{"formula": "α-cristobalite SiO2(101) surface with 4.9 single silanols/nm²", "case": "etch step (*O)3Si(CH3) + HF(g) + H2O(g) → (*O)2SiF(CH3) + *OH + H2O(g) (HF breaking the Si-O back bond, with H2O as the proton's relay), A_cell = 1.63 nm²", "xc": "HSE06-D3(BJ)//r2SCAN+rVV10 with a ωB97M-V cluster correction", "remark": "not checked against measurements; a better way to the gas may need less", "E_des of the gaseous product [eV]": 0.41}
{"formula": "pristine β-Si3N4(0001)", "case": "etch step *NH2 + *NH → *N + NH3(g) (NH3 forming from NH2 and a neighbouring NH; once the site has reacted with 3 HCl), 1.50 nm² slab cell", "xc": "rev-vdW-DF2//r2SCAN+rVV10", "remark": "not checked against measurements; the surface is metastable, as it has a lower form", "E_des(product) [eV]": 1.84}
{"formula": "otherwise H-terminated Si(001)-(2×1) with nonrebonded SB steps", "case": "reaction Si2H5* + H* → SiH2* + SiH4(g) (elimination from an adsorbed fragment; the group's SiH3 leaves with the other site's H) at two neighbouring atoms of a step's edge (Si-Si2H5 and Si-H), in-plane supercell area 4.73 nm²", "xc": "rev-vdW-DF2//r2SCAN+rVV10", "remark": "not checked against measurements; includes a rearrangement after desorption", "energy required to desorb the gaseous product [eV]": -1.16}
{"formula": "Cl-covered Si(001)-2×1", "case": "reaction SiH4(g) + Cl* → SiH3* + HCl(g) (exchange with a surface group; the two bonds swap partners) at a surface Ge atom next to Si, 2.36 nm² cell", "xc": "RPBE//r2SCAN+rVV10", "remark": "not checked against measurements; includes a rearrangement after desorption; other bonds change too", "energy required to desorb the gaseous product [eV]": -0.89}
{"formula": "dimerized Ge(100)-(2×1) with one terminal Ge-H bond per dimer atom", "case": "etch step (*Ge)GeF3 + HCl(g) → *GeH + GeClF3(g) (HCl breaking the last Ge-Ge back bond; once the site has reacted with 2 HF), A_cell = 1.28 nm²", "xc": "HSE06-D3(BJ)//r2SCAN+rVV10", "remark": "not checked against measurements; a better way to the gas may need less; may include the relief of strain in an etched pit; other bonds change too", "E_des of the gaseous product [eV]": 0.45}